Relaxed structures from a DFT study of P on As's site at the Ga core of the 90° Shockley partial in GaAs (F-43m)

They can include metastable forms and reference structures, such as a clean host or a free molecule. Learned potentials proposed many of the starting structures, and made any amorphous part.

The defect in the dipole's cell (As287Ga288P), relaxed in r2SCAN:
576
Lattice="19.6274 -19.6999 0.0151 21.968 19.6999 -0.0305 0 0 16.0337" pbc="T T T"
As 15.68 -13.529 0.01
As 22.625 -13.542 0.006
Ga 18.003 -12.709 0.011
As 10.978 -10.242 0.016
As 17.97 -10.249 0.007
Ga 20.291 -9.434 0.005
As 20.324 -6.975 0.006
As 27.201 -6.991 0
Ga 22.641 -6.153 0.002
Ga 29.504 -6.202 0.019
Ga 8.598 -6.111 0.016
As 22.763 -3.692 0
As 29.561 -3.744 0.012
Ga 3.824 -2.864 0.008
Ga 18.185 -2.868 -0.002
Ga 25.082 -2.863 -0.007
As 18.531 -0.424 -0.001
Ga 1.109 0.415 0.019
As 35.445 2.83 0.003
As 21.141 2.871 -0.005
As 14.359 2.999 -0.009
Ga 16.641 3.75 0
Ga 23.471 3.709 -0.007
Ga 37.758 3.713 -0.013
As 30.601 6.11 0.03
As 16.711 6.185 0.005
As 23.581 6.164 -0.003
Ga 19.003 6.991 -0.002
Ga 25.911 6.979 0.002
Ga 32.938 6.967 -0.003
As 12.133 9.408 -0.013
As 19.024 9.438 0.002
As 25.947 9.439 -0.002
Ga 14.428 10.203 0.025
Ga 21.32 10.266 -0.007
Ga 28.272 10.265 0.01
As 21.282 12.721 -0.01
As 28.248 12.728 -0.008
Ga 16.687 13.464 -0.01
Ga 23.585 13.545 -0.013
As 23.483 16.001 -0.026
Ga 18.85 16.799 -0.021
As 3.452 -0.416 0.074
Ga 7.91 0.387 0.051
Ga 30.586 3.624 0.085
As 14.403 12.643 0.068
Ga 31.872 -3.016 0.215
Ga 13.887 0.617 0.27
As 32.429 -0.625 0.724
Ga 11.643 0.608 1.304
As 34.723 -0.614 1.742
Ga 12.179 -6.047 1.943
As 12.241 -3.566 1.851
As 28.79 -0.474 1.948
Ga 24.325 0.427 1.932
As 10.97 2.93 1.895
Ga 8.704 7.008 1.945
As 16.983 -16.815 2.011
Ga 19.289 -15.985 2.014
As 19.171 -13.533 2.012
As 26.046 -13.51 1.987
Ga 14.472 -12.74 2.015
Ga 21.478 -12.716 2.009
As 14.466 -10.258 2.008
As 21.44 -10.26 2.007
As 28.306 -10.26 1.988
Ga 30.615 -9.511 2.001
Ga 9.817 -9.384 2.029
Ga 16.802 -9.431 2.013
Ga 23.742 -9.434 2.007
As 30.605 -7.082 2.008
As 16.84 -6.963 2.017
As 23.769 -6.981 2.005
As 9.829 -6.893 2.016
Ga 19.177 -6.152 2.011
Ga 26.073 -6.175 2.001
As 5.028 -3.67 2.025
As 19.303 -3.691 2.014
As 26.165 -3.717 1.998
Ga 35.106 -3.034 2.008
Ga 21.64 -2.857 2
Ga 28.469 -2.932 2.013
Ga 14.683 -2.808 1.978
As 21.971 -0.409 1.984
Ga 17.5 0.411 2.031
Ga 39.274 0.432 1.97
As 4.238 2.87 1.998
As 17.716 2.868 2.004
As 24.636 2.874 1.987
Ga 34.155 3.579 2.007
Ga 6.494 3.748 1.958
Ga 20.018 3.699 2.003
Ga 27.008 3.672 1.997
Ga 13.212 3.818 1.969
As 27.088 6.141 2
As 34.1 6.08 1.993
As 13.27 6.237 2.001
As 20.128 6.154 2.003
Ga 29.436 6.948 2.04
Ga 15.574 6.983 2.01
Ga 22.434 6.988 2.002
As 15.581 9.419 2.025
As 22.472 9.446 2.001
As 29.463 9.435 2.014
Ga 17.87 10.24 2.007
Ga 24.786 10.273 2.001
As 17.832 12.688 2.006
As 24.762 12.733 1.995
Ga 20.117 13.524 1.995
Ga 27.08 13.57 2
As 20.009 15.978 1.982
Ga 22.29 16.817 1.977
As 21.96 19.273 1.983
Ga 32.89 -6.304 2.115
Ga 7.347 -2.791 2.054
As 15.211 -0.399 2.06
Ga 4.65 0.422 2.064
As 31.708 2.775 2.137
As 32.854 -3.872 2.239
As 7.033 -0.339 2.2
Ga 31.034 0.4 2.453
As 11.756 -0.362 3.633
Ga 11.191 -2.75 3.912
As 38.076 -0.428 3.913
Ga 27.645 0.407 3.903
Ga 35.693 0.418 3.879
Ga 9.858 3.799 3.924
As 9.846 6.231 3.941
As 20.44 -16.824 4.017
Ga 22.733 -15.996 4.02
As 15.676 -13.54 4.014
As 22.62 -13.546 4.014
Ga 18.001 -12.717 4.014
Ga 24.912 -12.726 4.007
As 10.981 -10.258 4.026
As 17.971 -10.258 4.012
As 24.866 -10.278 4.007
Ga 27.161 -9.481 3.998
Ga 13.305 -9.384 4.005
Ga 20.291 -9.441 4.011
As 20.327 -6.983 4.01
As 27.158 -7.046 4.005
As 13.324 -6.896 3.982
Ga 29.467 -6.335 4.011
Ga 22.64 -6.154 4.007
Ga 15.681 -6.107 4.02
Ga 8.674 -5.998 4.026
As 29.46 -3.919 4.001
As 36.238 -3.767 4.031
As 22.758 -3.698 4.003
As 15.777 -3.641 4.029
As 8.7 -3.491 4.03
Ga 3.788 -2.877 4.018
Ga 25.072 -2.875 3.998
Ga 18.16 -2.848 4.017
As 3.445 -0.423 4.017
As 25.346 -0.421 3.973
Ga 1.128 0.421 3.994
Ga 14.054 0.395 4.047
Ga 20.871 0.421 4.023
As 28.148 2.831 4.024
As 14.285 2.869 3.956
As 21.154 2.872 4.003
As 35.415 2.862 3.996
As 7.574 2.995 3.989
Ga 16.579 3.682 4.002
Ga 23.485 3.704 3.996
Ga 37.755 3.702 3.977
As 16.681 6.138 4.012
As 23.595 6.166 4
Ga 32.94 6.95 4.008
Ga 12.136 7.015 4.003
Ga 18.979 6.961 4.006
Ga 25.925 6.99 4.001
As 12.129 9.442 4.009
As 19.01 9.413 4.007
As 25.97 9.459 4
Ga 14.438 10.193 4.038
Ga 21.307 10.251 4.005
Ga 28.301 10.304 4.009
As 21.272 12.707 4
As 28.307 12.787 3.999
Ga 16.688 13.482 4.019
Ga 23.573 13.533 3.996
As 23.458 15.987 3.986
Ga 18.854 16.819 3.979
As 18.523 -0.406 4.075
Ga 30.569 3.615 4.132
As 30.596 6.101 4.073
As 14.422 12.623 4.078
Ga 31.669 -3.043 4.243
Ga 8.072 0.606 4.288
As 31.153 -0.638 4.771
Ga 10.31 0.597 5.327
As 28.85 -0.621 5.762
As 34.777 -0.478 5.926
Ga 39.252 0.42 5.928
As 10.94 2.921 5.906
As 16.96 -16.823 6.016
Ga 19.274 -15.997 6.02
As 19.162 -13.541 6.021
As 26.045 -13.508 6.025
Ga 14.509 -12.698 6.019
Ga 21.471 -12.725 6.02
As 21.432 -10.268 6.018
As 28.309 -10.262 6.002
As 14.485 -10.231 6.006
Ga 30.609 -9.486 6.03
Ga 9.817 -9.388 6.03
Ga 16.817 -9.422 6.015
Ga 23.733 -9.445 6.009
As 30.603 -7.055 6.038
As 16.854 -6.962 6.01
As 23.755 -6.995 6.012
As 9.828 -6.898 6.028
Ga 19.187 -6.151 6.013
Ga 26.059 -6.204 6.011
Ga 12.175 -6.05 6.007
As 26.126 -3.757 6.01
As 5.002 -3.7 6.015
As 19.313 -3.696 6.01
As 12.228 -3.564 6.005
Ga 28.425 -3.026 5.986
Ga 21.65 -2.864 6.01
Ga 35.079 -2.943 6.017
Ga 7.307 -2.811 6.021
As 21.986 -0.417 6.018
Ga 24.304 0.439 5.998
As 4.234 2.875 6.013
As 17.694 2.864 6.012
As 24.619 2.884 6.009
Ga 13.231 3.71 5.97
Ga 20.011 3.687 6.004
Ga 26.975 3.701 6.001
Ga 34.234 3.695 6.038
Ga 6.5 3.751 6.02
As 20.122 6.146 6.009
As 13.256 6.16 5.991
As 27.077 6.162 6.013
As 34.154 6.158 6.012
Ga 8.709 6.998 5.963
Ga 15.553 6.956 6.017
Ga 22.433 6.976 6.004
Ga 29.42 6.976 6.049
As 15.574 9.399 6.038
As 22.468 9.435 6.006
As 29.457 9.453 6.022
Ga 17.868 10.22 6.012
Ga 24.783 10.258 6.004
As 17.839 12.667 6.01
As 24.752 12.717 5.999
Ga 20.117 13.529 6.002
Ga 27.068 13.547 5.997
As 20.009 15.988 5.99
Ga 22.293 16.826 5.991
As 21.977 19.286 5.965
Ga 32.898 -6.292 6.092
Ga 14.639 -2.78 6.056
As 6.751 -0.402 6.095
Ga 4.471 0.412 6.055
Ga 17.323 0.419 6.072
As 32.867 -3.857 6.172
As 14.93 -0.331 6.199
As 31.908 2.827 6.152
Ga 32.55 0.445 6.459
As 10.2 -0.391 7.634
Ga 10.815 -2.778 7.913
As 25.506 -0.42 7.939
Ga 27.898 0.42 7.898
Ga 35.93 0.393 7.882
Ga 9.872 3.765 7.926
As 20.433 -16.826 8.027
Ga 22.726 -16 8.028
As 15.68 -13.529 8.027
As 22.625 -13.542 8.024
Ga 18.003 -12.709 8.028
Ga 24.907 -12.681 8.016
As 10.978 -10.242 8.042
As 17.97 -10.249 8.024
As 24.878 -10.237 8.016
Ga 13.314 -9.411 8.015
Ga 20.291 -9.434 8.022
Ga 27.183 -9.439 8.005
As 20.324 -6.975 8.023
As 27.201 -6.991 8.016
As 13.354 -6.94 7.991
Ga 22.642 -6.153 8.019
Ga 29.504 -6.202 8.035
Ga 8.597 -6.113 8.034
Ga 15.702 -6.137 8.018
As 36.228 -3.794 8.004
As 8.505 -3.658 8.048
As 15.823 -3.682 8.016
As 22.763 -3.692 8.018
As 29.561 -3.744 8.029
Ga 3.823 -2.865 8.036
Ga 18.185 -2.868 8.019
Ga 25.082 -2.863 8.01
As 18.531 -0.424 8.018
As 38.225 -0.436 7.965
Ga 1.109 0.415 8.039
Ga 20.852 0.422 8.001
As 35.445 2.83 8.02
As 7.629 2.871 8.001
As 21.14 2.871 8.013
As 28.185 2.859 7.983
As 14.357 2.997 8.008
Ga 16.639 3.748 8.017
Ga 23.47 3.709 8.01
Ga 37.758 3.713 8.004
As 30.601 6.11 8.047
As 9.84 6.201 7.962
As 16.71 6.184 8.022
As 23.581 6.164 8.014
Ga 12.138 6.976 7.993
Ga 19.002 6.99 8.015
Ga 25.911 6.978 8.018
Ga 32.938 6.967 8.018
As 12.133 9.408 8.004
As 19.023 9.437 8.019
As 25.947 9.439 8.015
Ga 14.428 10.202 8.042
Ga 21.32 10.265 8.01
Ga 28.272 10.265 8.026
As 21.281 12.72 8.007
As 28.248 12.728 8.011
Ga 16.687 13.463 8.007
Ga 23.585 13.545 8.004
As 23.482 16 7.997
Ga 18.85 16.799 7.996
As 3.451 -0.416 8.096
Ga 7.91 0.389 8.079
Ga 30.586 3.624 8.102
As 14.403 12.643 8.085
Ga 31.872 -3.016 8.232
Ga 13.883 0.615 8.288
As 32.429 -0.625 8.741
Ga 11.638 0.602 9.324
As 34.723 -0.615 9.758
As 12.221 -3.566 9.88
Ga 24.326 0.428 9.949
As 10.969 2.927 9.913
As 16.983 -16.815 10.028
Ga 19.289 -15.985 10.032
As 19.171 -13.533 10.028
As 26.046 -13.507 10.004
Ga 14.473 -12.74 10.033
Ga 21.478 -12.716 10.026
As 14.467 -10.259 10.026
As 21.441 -10.261 10.023
As 28.306 -10.26 10.005
Ga 30.615 -9.511 10.018
Ga 16.803 -9.431 10.031
Ga 23.742 -9.434 10.023
As 30.605 -7.082 10.024
As 16.84 -6.963 10.036
As 23.769 -6.981 10.022
As 9.824 -6.88 10.041
Ga 19.177 -6.152 10.029
Ga 26.074 -6.175 10.017
Ga 12.176 -6.046 9.959
As 19.304 -3.692 10.033
As 26.166 -3.717 10.015
Ga 35.105 -3.035 10.024
Ga 21.641 -2.857 10.018
Ga 28.469 -2.932 10.029
Ga 14.67 -2.809 10.002
As 28.79 -0.474 9.965
As 21.971 -0.409 10.001
Ga 17.496 0.409 10.049
Ga 39.272 0.432 9.987
As 4.242 2.865 10.016
As 17.714 2.867 10.021
As 24.636 2.875 10.004
Ga 34.155 3.578 10.025
Ga 20.017 3.698 10.02
Ga 27.008 3.673 10.014
Ga 6.494 3.752 9.976
Ga 13.21 3.816 9.986
As 27.088 6.143 10.017
As 34.101 6.079 10.011
As 13.269 6.235 10.018
As 20.127 6.153 10.02
Ga 8.704 7.008 9.961
Ga 15.573 6.982 10.027
Ga 22.434 6.988 10.019
As 15.581 9.418 10.042
As 22.472 9.446 10.018
As 29.463 9.437 10.03
Ga 17.87 10.239 10.024
Ga 24.787 10.274 10.018
As 17.831 12.687 10.023
As 24.762 12.734 10.012
Ga 20.116 13.524 10.012
Ga 27.08 13.573 10.019
As 20.006 15.977 10
Ga 22.287 16.816 9.997
As 21.958 19.273 10.001
Ga 9.814 -9.375 10.052
Ga 32.89 -6.304 10.131
As 5.043 -3.668 10.05
Ga 7.381 -2.81 10.13
As 15.205 -0.401 10.079
Ga 4.657 0.415 10.085
Ga 29.436 6.949 10.058
As 7.044 -0.352 10.229
As 31.708 2.775 10.154
As 32.854 -3.872 10.256
Ga 31.034 0.399 10.47
As 11.735 -0.383 11.649
Ga 11.114 -2.774 11.931
As 38.075 -0.429 11.93
Ga 27.645 0.407 11.92
Ga 35.692 0.417 11.896
Ga 9.859 3.801 11.941
As 20.441 -16.825 12.034
Ga 22.735 -15.999 12.037
As 15.677 -13.541 12.031
As 22.62 -13.547 12.03
Ga 18.001 -12.717 12.031
Ga 24.911 -12.724 12.024
As 10.982 -10.256 12.043
As 17.972 -10.259 12.029
As 24.866 -10.277 12.024
Ga 27.161 -9.48 12.014
Ga 13.306 -9.383 12.021
Ga 20.292 -9.441 12.028
As 20.328 -6.984 12.027
As 27.158 -7.046 12.022
As 13.322 -6.895 11.999
Ga 29.467 -6.335 12.028
Ga 22.641 -6.154 12.024
Ga 15.679 -6.109 12.037
Ga 8.67 -5.942 12.042
As 29.46 -3.919 12.018
As 36.237 -3.768 12.048
As 22.759 -3.698 12.019
As 15.775 -3.643 12.046
P 8.685 -3.508 12.043
Ga 3.788 -2.882 12.034
Ga 25.073 -2.875 12.015
Ga 18.158 -2.849 12.034
As 3.444 -0.427 12.033
As 25.347 -0.421 11.99
Ga 1.128 0.42 12.011
Ga 20.871 0.421 12.039
As 28.148 2.831 12.041
As 14.279 2.861 11.973
As 21.154 2.873 12.02
As 35.416 2.86 12.012
As 7.575 3.001 12.006
Ga 16.575 3.678 12.018
Ga 23.486 3.706 12.012
Ga 37.755 3.701 11.994
As 16.679 6.134 12.028
As 9.847 6.232 11.958
As 23.597 6.168 12.017
Ga 12.137 7.015 12.02
Ga 18.978 6.959 12.022
Ga 25.928 6.994 12.018
Ga 32.94 6.951 12.025
As 12.129 9.443 12.026
As 19.01 9.412 12.023
As 25.974 9.465 12.017
Ga 21.307 10.25 12.021
Ga 28.307 10.313 12.026
As 21.271 12.706 12.016
As 28.314 12.8 12.015
Ga 16.688 13.481 12.035
Ga 23.572 13.532 12.012
As 23.457 15.986 12.003
Ga 18.852 16.819 11.996
As 18.522 -0.406 12.092
Ga 14.038 0.384 12.063
Ga 30.569 3.615 12.149
As 30.596 6.102 12.089
Ga 14.438 10.193 12.054
As 14.422 12.622 12.095
Ga 31.669 -3.043 12.259
Ga 8.073 0.615 12.306
As 31.154 -0.638 12.787
Ga 10.309 0.602 13.345
As 28.851 -0.621 13.779
As 34.776 -0.478 13.944
Ga 39.251 0.42 13.944
As 10.941 2.923 13.923
As 16.96 -16.824 14.032
Ga 19.274 -15.997 14.036
As 19.162 -13.541 14.038
As 26.044 -13.505 14.042
Ga 14.51 -12.698 14.035
Ga 21.471 -12.725 14.036
As 21.432 -10.269 14.035
As 28.308 -10.261 14.019
As 14.485 -10.231 14.022
Ga 30.609 -9.485 14.047
Ga 9.814 -9.379 14.04
Ga 16.818 -9.422 14.031
Ga 23.734 -9.445 14.027
As 16.854 -6.963 14.026
As 23.755 -6.995 14.03
As 9.822 -6.883 14.035
Ga 19.188 -6.152 14.029
Ga 26.059 -6.204 14.028
Ga 12.171 -6.049 14.024
As 26.126 -3.757 14.028
As 5.017 -3.699 14.022
As 19.315 -3.697 14.025
As 12.209 -3.565 14.011
Ga 28.425 -3.026 14.003
Ga 21.651 -2.864 14.026
Ga 35.079 -2.943 14.035
Ga 7.342 -2.832 13.976
As 21.987 -0.417 14.034
Ga 24.305 0.44 14.014
As 4.237 2.871 14.029
As 17.693 2.863 14.028
As 24.62 2.885 14.025
Ga 13.232 3.711 13.987
Ga 20.011 3.687 14.021
Ga 26.975 3.702 14.018
Ga 6.5 3.755 14.036
As 20.122 6.146 14.025
As 13.257 6.161 14.007
As 27.077 6.163 14.03
As 34.155 6.157 14.027
Ga 8.709 7 13.98
Ga 15.554 6.957 14.034
Ga 22.433 6.977 14.021
As 22.469 9.435 14.023
As 29.457 9.455 14.039
Ga 17.867 10.22 14.028
Ga 24.784 10.259 14.021
As 17.839 12.666 14.027
As 24.752 12.718 14.015
Ga 20.116 13.529 14.018
Ga 27.068 13.549 14.012
As 20.007 15.988 14.005
Ga 22.29 16.826 14.006
As 21.976 19.285 13.981
As 30.603 -7.055 14.056
Ga 32.898 -6.292 14.109
Ga 14.627 -2.78 14.065
As 6.76 -0.42 14.1
Ga 4.479 0.406 14.067
Ga 17.32 0.418 14.087
Ga 34.235 3.694 14.054
Ga 29.421 6.978 14.065
As 15.574 9.399 14.055
As 32.867 -3.857 14.189
As 14.925 -0.332 14.213
As 31.908 2.827 14.168
Ga 32.55 0.445 14.476
As 10.202 -0.389 15.653
Ga 10.816 -2.777 15.929
Ga 27.898 0.42 15.914
Ga 35.93 0.393 15.899
Ga 9.871 3.767 15.942
As 20.433 -16.826 16.043
Ga 22.725 -16 16.042
Ga 24.907 -12.681 16.034
As 24.878 -10.237 16.033
Ga 13.314 -9.411 16.03
Ga 27.183 -9.439 16.022
As 13.353 -6.939 16.006
Ga 15.702 -6.137 16.032
As 36.228 -3.794 16.021
As 8.504 -3.657 16.032
As 15.823 -3.681 16.023
As 25.506 -0.42 15.955
As 38.226 -0.435 15.982
Ga 20.852 0.422 16.017
As 7.629 2.871 16.013
As 28.185 2.859 15.999
As 9.84 6.201 15.978
Ga 12.138 6.976 16.009
